compound  symmetry  case  method  remark  magnetization M [μ_B/atom]  measured
vanadium diiodide  P-3m1  -  PBE+U  -  1.00  -
TaNb2MoCo8  R3m  +2% (0001) biaxial strain, out-of-plane dimension fixed  DFT (PBEsol)  doubtful  0.13  -
manganese selenide  R-3m  (0001) in-plane biaxial strain of +1.5%  AM05+U  -  0.00  -
TlTiOSe  Pmm2  -  DFT (r2SCAN)  -  0.11  -
TaMnGe4  C2/m  +2.4% uniaxial strain along [010], other dimensions held  DFT (PBEsol)  -  0.21  -
Cr2SbTe  P-6m2  -  r²SCAN+rVV10  -  1.75  -
VHf2NbO8  I-4  -  DFT (PBEsol)  -  0.17  -
dicobalt boride  I4/mcm  (001) in-plane biaxial strain of +1%  DFT (LDA)  doubtful  0.46  unstrained Co2B (Al2Cu type, I4/mcm): saturation moment per atom = 0.507 μB (bulk magnetic measurements)
MnPtNi2  Pmm2  +2% (001) biaxial strain, out-of-plane dimension fixed  DFT (PBEsol)  -  1.30  -
neodymium oxyselenide  P-3m1  -  DFT (PBE)  -  1.20  -
LiVF5  C2/c  -  PBE+U  -  0.14  -
β-copper pyrophosphate  -  +1% (100) biaxial strain, out-of-plane dimension fixed  PBE+U+D3(BJ)  not the ground state  0.18  -